DFT results

r2SCAN+U predicts that rhombohedral BaCr₂NiO₈ (R3̄) has an avg. spin mag. moment per Ni (own + induced) of 2 μ_B.

r2SCAN predicts that rhombohedral Ag₃Al₃Zn (R3m) has a silver electric field gradient (Vzz) of 2.81 ×10²¹ V/m², a quadrupole asymmetry parameter for silver of 0.41, a zinc electric field gradient (Vzz) of 4.09 ×10²¹ V/m², a quadrupole asymmetry parameter for zinc of 0.00, a Zn quadrupolar coupling magnitude of 12.1 MHz and a Zn NQR frequency ν_NQR (highest line) of 3.62 MHz.

r2SCAN predicts that rhombohedral CaIr₈La₃ (R3m) (remark: metallic, and in good metals electrons carry most of the heat) has an electronic thermal conductivity from the Wiedemann–Franz law at 300 K of 5.3 W/m·K, a bulk-to-shear modulus ratio of 3.12, a speed of longitudinal sound waves of 4.23 km s⁻¹, a transverse wave speed cT of 2.00 km s⁻¹, a Debye velocity of 2.26 km s⁻¹, a Debye temperature TD of 253 K and a κph,min of 0.65 W/m·K.

r2SCAN gives tetragonal AlBa₂Ge₃Zn₄ (P4̄m2) a K0 of 60 GPa.